{"compound": "clean Ge(001)-2×1", "system": "reaction PH3(g) → PH2* + H* (dissociative adsorption; PH2 goes to the Ga atom and H to the Ge atom) at the two atoms of one dimer (bare Ge and bare Ga), 2.56 nm² cell", "method": "r²SCAN+rVV10", "length of the new P-Ga bond in the product [Å]": 2.34, "length of the new H-Ge bond in the product [Å]": 1.54}